Simulation summary

tetragonal Ba2KNb2O12PbTi2 [P-4m2]; r2SCAN meta-GGA; E_form -3.0 eV per atom
rhombohedral CFSc2 [R-3m]; DFT (PBEsol); E_form -1.7 eV per atom
trigonal Be2CsF8Sb [P-3]; rev-vdW-DF2; E_form -3.0 eV per atom
HfSnS4 [P-3m1]; HSE06+D3; E_form -1.1 eV per atom
goethite (FeO(OH)) [Pnma]; r²SCAN+rVV10; E_form -1.5 eV per atom [experiment: formation enthalpy = -568.2 kJ/mol (goethite, 298 K)]
ZrSiS [P4/nmm]; r2SCAN meta-GGA; E_form -1.4 eV per atom
orthorhombic BeLu2O4 [Pnma]; r2SCAN meta-GGA; E_form -3.6 eV per atom
tetragonal Au4Be3 [P4/mmm]; r2SCAN meta-GGA; E_form -0.1 eV per atom
BaCdOS [P63mc]; r2SCAN meta-GGA; E_form -1.9 eV per atom
BaAgScTe3 [Cmcm]; r2SCAN meta-GGA; E_form -1.3 eV per atom
rhombohedral BiF4H12N3Pb3Te4 [R3m]; optB86b-vdW; E_form -0.8 eV per atom
monoclinic Ga4SSe3 [P2/m]; HSE06+D3; E_form -0.7 eV per atom
Y3GaN2 [P63/mmc]; r2SCAN meta-GGA; E_form -1.4 eV per atom
rhombohedral Be6Cu [R-3]; r2SCAN meta-GGA; E_form 0.0 eV per atom
trigonal Cu2LuS4Sc [P3m1]; r2SCAN meta-GGA; E_form -1.5 eV per atom
tetragonal Ba4GaO12Sb3 [I41/amd]; r²SCAN+rVV10; E_form -2.4 eV per atom
CeCmO4 [I41/amd]; r2SCAN meta-GGA; E_form -3.4 eV per atom
tetragonal ORhY3 [I4/mcm]; r2SCAN meta-GGA; E_form -1.6 eV per atom
trigonal Au5Cs2In8 [P-3m1]; r2SCAN meta-GGA; E_form -0.3 eV per atom
Nb5SiSb2 [Pnma]; r²SCAN+rVV10; E_form -0.3 eV per atom
rhombohedral Mg12N3Sc2 [R-3m]; r2SCAN meta-GGA; E_form -0.6 eV per atom
triclinic BiF8NaO2Ti2 [P1]; r²SCANh; E_form -3.2 eV per atom
orthorhombic Ba5CsNb3O18Ta3 [Pmm2]; r2SCAN meta-GGA; E_form -3.1 eV per atom
trigonal Al3CoCu [P-3m1]; r2SCAN meta-GGA; E_form -0.4 eV per atom
triclinic Be2Br2CsI4Li [P1]; r²SCAN+rVV10; E_form -1.2 eV per atom
LuBi3O6 [Pc]; r2SCAN meta-GGA; E_form -1.9 eV per atom
In5As3S3 [Pmm2]; r²SCAN+rVV10; E_form -0.5 eV per atom
In2Ti2O7 [Fd-3m]; HSE06 hybrid DFT; E_form -2.4 eV per atom
triclinic BaS5SnSr3 [P1]; r²SCAN+rVV10; E_form -2.1 eV per atom
Ca2H2Te [I4/mmm]; r2SCAN meta-GGA; E_form -1.2 eV per atom
rhombohedral Co17Hf2 [R-3m]; r2SCAN meta-GGA; E_form -0.1 eV per atom
RaNiO3 [P4mm]; r2SCAN meta-GGA; E_form -1.5 eV per atom